First-principles data

Compound & Case & Method & Remark & Result \\
\hline
bare Mo(110) & reaction [C6H5N]H* + AlCl3 → [C6H5N]AlCl2* + HCl at a full inhibitor layer of aniline (bound by aniline → C6H6N* + ½ H2; 2.6 per nm²), 1.54 nm² cell & optB88-vdW//r²SCAN+rVV10 & not checked against measurements & ΔE_rxn (separated reactants → separated products) 0.67 eV \\
amorphous Si3N4 with 4.3 NH2 and 4.3 NH per 100 Å² of surface & reaction [C6H5O]* + MoCl5 → Cl* + [C6H5O]MoCl4 at a full inhibitor layer of phenol (bound by phenol → C6H5O* + H*; 1.7 per nm²), 1.16 nm² of surface per supercell & rev-vdW-DF2//r²SCAN+rVV10 & not checked against measurements; its edge-sharing tetrahedra may be unusually reactive; one patch of a glass that a learned potential made; the slab has a lower form & E(adsorbed products) − E(separated reactants) -0.92 eV; ΔE_rxn (separated reactants → separated products) 0.08 eV \\
OH-terminated a-MoO3 (4.1 OH/nm²) as a model for molybdenum native oxide & reaction C4H9S* + H2O → BuSH + OH* at a full inhibitor layer of butanethiol (bound by BuSH + OH* → C4H9S* + H2O; 4.1 per nm²), 1.46 nm² of surface per supercell & r²SCAN+rVV10 & this method missed its lab check on layers' densities and losses; one patch of a glass that a learned potential made & ΔE_rxn (separated reactants → separated products) 0.20 eV \\
(0001) surface of wurtzite CoO bearing 5.7 bridging OH groups per square nanometre, representing cobalt native oxide & reaction O-H* + HfCp2Me2 → O-Hf(C5H5)2Me* + CH4 (HfCp2Me2 = bis(cyclopentadienyl)dimethylhafnium), 1.40 nm² of surface per supercell & rev-vdW-DF2//r²SCAN+rVV10 & not checked against measurements; this method nearly closes the oxide's gap & E(adsorbed products) − E(separated reactants) -2.00 eV; ΔE_rxn (separated reactants → separated products) -1.83 eV; energy of the separated products relative to the separated reactants, with surface annealing -2.18 eV; desorption energy of the gaseous by-product 0.17 eV \\
bare Cu(111) & reaction Ir(MeCp)(chd) → Ir(chd)* + MeCp* (Ir(MeCp)(chd) = (1,3-cyclohexadiene)(methylcyclopentadienyl)iridium), 0.88 nm² cell & optB88-vdW//r²SCAN+rVV10 & not checked against measurements & energy change from isolated reactants to adsorbed products, surface annealed -1.16 eV \\
AlN(0001), with NH2 on three in four of the top Al atoms and NH3 on the rest, carrying the product of Ru(chd)(CO)3 → Ru(chd)(CO)2* + CO & reaction Ru(chd)(CO)2* + H2 → Ru(chd)(CO)(H2)* + CO (with further changes of bonds), 1.00 nm² of surface per supercell & HSE06-D3(BJ)//r²SCAN+rVV10 & not checked against measurements; the polar slab has an unscreened field; the reference surface relaxed to a lower form; the surface rearranged as it relaxed & E(adsorbed products) − E(separated reactants) 1.18 eV; ΔE_rxn (separated reactants → separated products) 1.39 eV; desorption energy of the gaseous by-product 0.21 eV \\
clean Ru(0001) & reaction [C4H9S]* + HfCp2Me2 → Me* + [C4H9S]Hf(C5H5)2Me (HfCp2Me2 = bis(cyclopentadienyl)dimethylhafnium) at a full inhibitor layer of butanethiol (bound by BuSH → C4H9S* + ½ H2; 5.7 per nm²), less one molecule per cell,, 1.57 nm² of surface per supercell & r²SCAN+rVV10 & not checked against measurements & E(adsorbed products) − E(separated reactants) 2.33 eV \\
clean TiN (100) facet & reaction W(CO)6 → W(CO)5* + CO* at a full inhibitor layer of aniline (bound by aniline → C6H6N* + ½ H2; 4.5 per nm²), 1.78 nm² of surface per supercell & rev-vdW-DF2//r²SCAN+rVV10 & not checked against measurements & E(adsorbed products) − E(separated reactants) 1.15 eV \\
amorphous WO3 with 4.1 OH per nm² (a model of tungsten's native oxide) & reaction O-[C5H13O2Si]* + HfCl4 → O-HfCl3* + [C5H13O2Si]Cl at a full inhibitor layer of trimethoxy(propyl)silane (bound by Si(nPr)(OMe)3 + H* → SiC5H13O2* + CH4O; 2.0 per nm²), less one molecule per cell,, 1.46 nm² cell & optB88-vdW//r²SCAN+rVV10 & not checked against measurements; one patch of a glass that a learned potential made; the by-product is still bonded & energy of the intermediate complex still containing the by-product with respect to the isolated reactants 0.81 eV \\
amorphous HfO2 with 6.7×10¹⁴ OH/cm² & reaction O-H* + HfCl4 → O-HfCl3* + HCl at a full inhibitor layer of pinacolborane (bound by HBpin + H* → BC6H12O2* + H2; 3.3 per nm²), less one molecule per cell,, 1.19 nm² of surface per supercell & optB88-vdW//r²SCAN+rVV10 & not checked against measurements; one patch of a glass that a learned potential made & E(adsorbed products) − E(separated reactants) -0.95 eV; ΔE_rxn (separated reactants → separated products) -0.60 eV \\
disordered RuO2 on Ru(0001) with an OH density of 3.8 nm⁻² (ruthenium native-oxide model) & reaction Ru(EtCp)2 → C14H17Ru* + H* (by C-H scission; Ru(EtCp)2 = bis(ethylcyclopentadienyl)ruthenium), 1.57 nm² of surface per supercell & RPBE//r²SCAN+rVV10 & not checked against measurements; its electronic state is in doubt; one patch of a glass that a learned potential made & E(adsorbed products) − E(separated reactants) 0.29 eV \\
uncovered cubic TaN(100) in a distorted form & reaction HfCp(OMe)3 → C8H13HfO3* + H* (by C-H scission, with the H going to the surface's N; HfCp(OMe)3 = (cyclopentadienyl)trimethoxohafnium), 1.54 nm² of surface per supercell & r²SCAN+rVV10 & not checked against measurements; a structure isn't fully relaxed; the ideal slab's distortion is peculiar to this cell & energy change from isolated reactants to adsorbed products, surface annealed -4.05 eV \\
clean W(110) & reaction [C4H7O]* + Mo(cht)(CO)3 → [C4H7O]Mo(cht)(CO)2* + CO (Mo(cht)(CO)3 = tricarbonyl(cycloheptatriene)molybdenum) at a full inhibitor layer of butanal (bound by butanal → C4H7O* + ½ H2; 4.0 per nm²), less one molecule per cell,, 1.48 nm² of surface per supercell & optB88-vdW//r²SCAN+rVV10 & not checked against measurements; a spectator ligand has slipped on or left its metal & E(adsorbed products) − E(separated reactants) -1.12 eV \\
hexagonal-phase La2O3(0001) hydroxylated to 10.0 OH groups/nm² & reaction [C6H6N]* + HfCl4 → Cl* + [C6H6N]HfCl3 at a full inhibitor layer of aniline (bound by aniline + OH* → C6H6N* + H2O; 3.3 per nm²), 1.20 nm² of surface per supercell & optB88-vdW//r²SCAN+rVV10 & not checked against measurements; other bonds change too; the slab has a lower form; the surface has many forms, and lower ones may exist & ΔE_rxn (separated reactants → separated products) 0.20 eV \\
bare Co(0001) & reaction C5H14NSi* → CH3* + C4H11NSi* at a full inhibitor layer of (dimethylamino)trimethylsilane (bound by SiMe3(NMe2) → SiC5H14N* + ½ H2; 2.0 per nm²), 1.47 nm² cell & r²SCAN+rVV10 & this method missed its lab check on layers' densities and losses; the products may lie far above their lowest places & ΔE_rxn (adsorbed products) 0.10 eV \\
hydroxylated SiO2(101) in the α-cristobalite phase with 4.9 single (Q³) silanol sites per nm² & reaction O-[C3H9Si]* + MoCl5 → O-MoCl4* + [C3H9Si]Cl at a full inhibitor layer of (dimethylamino)trimethylsilane (bound by SiMe3(NMe2) + H* → SiC3H9* + C2H7N; 2.5 per nm²), less one molecule per cell,, 1.63 nm² of surface per supercell & optB88-vdW//r²SCAN+rVV10 & not checked against measurements & E(adsorbed products) − E(separated reactants) -0.14 eV; ΔE_rxn (separated reactants → separated products) -0.17 eV \\
Si(110) covered by a monolayer of hydrogen (one atom bound to each uppermost Si) & reaction Si-H* + Ru(tmm)(CO)3 → Si-Ru(CO)3(tmm·H)* (Ru(tmm)(CO)3 = tricarbonyl(trimethylenemethane)ruthenium), 1.25 nm² of surface per supercell & r²SCAN+rVV10 & not checked against measurements & E(adsorbed products) − E(separated reactants) 0.24 eV \\
GaN(0001), with OH on three in four of the top Ga atoms and H2O on the rest & reaction Mo(CO)6 → Mo(CO)5* + CO, 1.05 nm² cell & HSE06-D3(BJ)//r²SCAN+rVV10 & not checked against measurements; the polar slab has an unscreened field; the slab has a lower form & E(adsorbed products) − E(separated reactants) 0.25 eV; ΔE_rxn (separated reactants → separated products) 0.45 eV; desorption energy of the gaseous by-product 0.20 eV \\
hydroxyl-covered wurtzite ZnO(0001) (bridging OH coverage 5.6 nm⁻²) & reaction O-[C3H9Si]* + Hf(NMe2)4 → O-Hf(NMe2)3* + [C3H9Si]NMe2 (Hf(NMe2)4 = tetrakis(dimethylamido)hafnium) at a full inhibitor layer of (dimethylamino)trimethylsilane (bound by SiMe3(NMe2) + H* → SiC3H9* + C2H7N; 2.8 per nm²), less one molecule per cell,, 1.44 nm² of surface per supercell & optB88-vdW//r²SCAN+rVV10 & not checked against measurements; the polar slab has an unscreened field & E(adsorbed products) − E(separated reactants) -0.61 eV; ΔE_rxn (separated reactants → separated products) -1.25 eV \\
bare NiSi(010) slab cut from the Pnma cell with b as its shortest edge & reaction Ru(dmbd)(CO)3 → C9H9O3Ru* + H* (by C-H scission; Ru(dmbd)(CO)3 = tricarbonyl(2,3-dimethylbutadiene)ruthenium), 1.13 nm² of surface per supercell & rev-vdW-DF2//r²SCAN+rVV10 & not checked against measurements; the slab has a lower form & energy change from isolated reactants to adsorbed products, surface annealed -1.49 eV \\
hydroxylated monoclinic ZrO2(-111), with 4.5 bridging OH per nm², carrying the product of O-H* + Ru(PhEt)(Et-chd) → O-Ru(PhEt)(Et-chd·H)* & reaction Ru(PhEt)(Et-chd·H)* + H2 → Ru(Et-chd·H)(H2)* + PhEt (with further changes of bonds, with the co-reactant's H-H bond parted), 1.33 nm² cell & ωB97M-V//r²SCAN+rVV10 & not checked against measurements; other bonds change too & E(adsorbed products) − E(separated reactants) -0.22 eV; ΔE_rxn (separated reactants → separated products) 0.61 eV; desorption energy of the gaseous by-product 0.83 eV \\
clean Ir(111) & reaction Hf(NMe2)4 → Hf(NMe2)3* + NMe2* (Hf(NMe2)4 = tetrakis(dimethylamido)hafnium), 1.02 nm² of surface per supercell & r²SCAN+rVV10 & not checked against measurements & E(adsorbed products) − E(separated reactants) -3.84 eV \\
amorphous Al2O3 with 7.2×10¹⁴ OH/cm² & reaction [C8H17O3P]H* + MoO2Cl2 → [C8H17O3P]MoO2Cl* + HCl at a full inhibitor layer of octylphosphonic acid (bound by OctPO3H2 → OctPO3H2*; 4.5 per nm²), 1.11 nm² of surface per supercell & ωB97M-V//r²SCAN+rVV10 & not checked against measurements; a chelated product may be lower; one patch of a glass that a learned potential made; the reference layer relaxed to a lower form; the slab has a lower form & ΔE_rxn (separated reactants → separated products) 0.92 eV \\
bare Pt(111) & reaction Ru(dmpd)2 → C14H21Ru* + H* (by C-H scission; Ru(dmpd)2 = bis(2,4-dimethylpentadienyl)ruthenium), 1.07 nm² cell & RPBE//r²SCAN+rVV10 & not checked against measurements; its electronic state is in doubt & E(adsorbed products) − E(separated reactants) 1.36 eV \\